Calculated properties

We ran PBEsol on Ba5AuAg4 (P4/mmm) and found that its bulk modulus is 30 GPa.
When SrTiNiAs2 (I-4m2) is calculated with PBEsol, the bulk modulus is 72 GPa.
When SiS2 (P42/nmc) is calculated with rev-vdW-DF2, the bulk modulus is 36 GPa.
When Ta8V3Mo (I4mm) is calculated with MACE-MPA-0 (machine-learned potential), the bulk modulus is 203 GPa.